MgMnSn4 (I4/mcm, tetragonal) by r²SCAN → G 26.9 GPa, elastic modulus (E) 68.7 GPa, Poisson's ratio 0.28, crystal density 6.63 g/cm^3, hydrostatic bulk modulus 51.3 GPa, elastic anisotropy (universal index) 0.19